DFT results

We ran r2SCAN+rVV10 and HSE06 on triclinic AgTa2F12 (P-1) and found that its strongest IR peak position is 581 cm^-1, its intensity of the strongest infrared line is 879 km/mol, its total infrared absorption intensity is 4384 km/mol and its maximum polar LO phonon wavenumber is 740 cm^-1.
When C4H8Cl2CoO2 (C2/c) is calculated with r2SCAN+rVV10 and HSE06, the strongest IR peak position is 862 cm^-1, the intensity of the strongest infrared line is 217 km/mol, the total infrared absorption intensity is 1577 km/mol and the maximum polar LO phonon wavenumber is 3128 cm^-1.
We ran r2SCAN and HSE06 on 6H-Ba3YRu2O9 and found that its strongest IR peak position is 603 cm^-1, its intensity of the strongest infrared line is 4336 km/mol, its total infrared absorption intensity is 16985 km/mol and its maximum polar LO phonon wavenumber is 738 cm^-1.
When Sr2SnSeS3 (Ama2) is calculated with r2SCAN+rVV10 and r2SCAN, the strongest IR peak position is 191 cm^-1, the intensity of the strongest infrared line is 389 km/mol, the total infrared absorption intensity is 1946 km/mol and the maximum polar LO phonon wavenumber is 373 cm^-1.
We ran r2SCAN+U and HSE06 on monoclinic K2Cr3Cl2F6 (P21/c) and found that its strongest IR peak position is 490 cm^-1, its intensity of the strongest infrared line is 579 km/mol, its total infrared absorption intensity is 2643 km/mol and its maximum polar LO phonon wavenumber is 568 cm^-1.
When Ca[B(OH)4]2·2H2O (P2/c) is calculated with r2SCAN+rVV10 and r2SCAN, the strongest IR peak position is 3267 cm^-1, the intensity of the strongest infrared line is 5389 km/mol, the total infrared absorption intensity is 24354 km/mol and the maximum polar LO phonon wavenumber is 3601 cm^-1.
When gallosilicate sodalite Na4Ga3Si3O12Cl is calculated with r2SCAN meta-GGA, the strongest IR peak position is 924 cm^-1, the intensity of the strongest infrared line is 4132 km/mol, the total infrared absorption intensity is 11908 km/mol and the maximum polar LO phonon wavenumber is 1023 cm^-1.
When orthorhombic MgAl4S7 (Pmn21) is calculated with r2SCAN meta-GGA, the strongest IR peak position is 453 cm^-1, the intensity of the strongest infrared line is 922 km/mol, the total infrared absorption intensity is 5663 km/mol and the maximum polar LO phonon wavenumber is 534 cm^-1.
We ran r2SCAN meta-GGA on monoclinic AgBi(CO3)2 (C2/c) and found that its strongest IR peak position is 1513 cm^-1, its intensity of the strongest infrared line is 3404 km/mol, its total infrared absorption intensity is 9291 km/mol and its maximum polar LO phonon wavenumber is 1626 cm^-1.
When orthorhombic Bi2OSe2 (Cmc21) is calculated with r2SCAN+rVV10 and r2SCAN, the strongest IR peak position is 289 cm^-1, the intensity of the strongest infrared line is 1263 km/mol, the total infrared absorption intensity is 5077 km/mol and the maximum polar LO phonon wavenumber is 483 cm^-1.
We ran r2SCAN meta-GGA on monoclinic K3GaO3 (C2/m) and found that its strongest IR peak position is 610 cm^-1, its intensity of the strongest infrared line is 453 km/mol, its total infrared absorption intensity is 2454 km/mol and its maximum polar LO phonon wavenumber is 670 cm^-1.
When Hg2GeSiP4 (I-4) is calculated with r2SCAN meta-GGA, the strongest IR peak position is 456 cm^-1, the intensity of the strongest infrared line is 1019 km/mol, the total infrared absorption intensity is 2980 km/mol and the maximum polar LO phonon wavenumber is 472 cm^-1.
When Eu2BN2Br (R-3m) is calculated with PBEsol+U, the strongest IR peak position is 1728 cm^-1, the intensity of the strongest infrared line is 2090 km/mol, the total infrared absorption intensity is 3569 km/mol and the maximum polar LO phonon wavenumber is 1783 cm^-1.
When rhombohedral Ba6N2Te3 (R-3c) is calculated with r2SCAN+rVV10 and r2SCAN, the strongest IR peak position is 316 cm^-1, the intensity of the strongest infrared line is 3465 km/mol, the total infrared absorption intensity is 7853 km/mol and the maximum polar LO phonon wavenumber is 389 cm^-1.
We ran r2SCAN meta-GGA on tetragonal Ba2MgSi2O7 (P-421m) and found that its strongest IR peak position is 969 cm^-1, its intensity of the strongest infrared line is 1609 km/mol, its total infrared absorption intensity is 7218 km/mol and its maximum polar LO phonon wavenumber is 1054 cm^-1.
When CaY2Se4 (Imma) is calculated with r2SCAN+rVV10 and r2SCAN, the strongest IR peak position is 153 cm^-1, the intensity of the strongest infrared line is 471 km/mol, the total infrared absorption intensity is 2344 km/mol and the maximum polar LO phonon wavenumber is 264 cm^-1.